Calculated properties

DFT (r2SCAN) predicts that LuPt8 (space group I4/mmm) has a ΔHf of -0.5 eV/atom. DFT (r2SCAN) predicts that Ca3V2O7 (space group Cmc2_1) has a density of 4.04 g/cm³, an energy relative to the most stable decomposition products of 6 meV atom⁻¹ and an atomization energy per atom of 6.01 eV/atom. rev-vdW-DF2 gives Ca2SeI2 (space group R-3m) a calculated energy gap of 2.7 eV. hybrid DFT (HSE06) predicts that CaTm2Se4 (space group P2/m) has a mean atomic volume of 28 Å3/atom. the study of adsorption in HSE06+D4 (starting from r²SCAN+rVV10's structures) gives the (102) facet of AgCd2AlTe4 (space group I-42m) (slab: large) a ΔE_ads(CO) at the HSE06-D4 level of -0.65 eV. hybrid DFT (HSE06) predicts that MoO(SO4) (space group P-1) has a ΔHf of -1.5 eV/atom. DFT (r2SCAN) gives the (10-12) surface of ZrCuGa (space group P63/mmc) an E_vac − EF of 3.9 eV. DFT (r2SCAN) predicts that the (11-23) facet of Zr3N2 (space group R-3c) has a surface energy per unit area of 1.9 J/m².